DFT results

According to DFT (r2SCAN), YIrGa4Al (No. 123) has a volume of 18.1 Å³/atom.

According to r2SCAN+rVV10, C5H5Cl2Ru (C2/c) has a volume of 11.9 Å³/atom.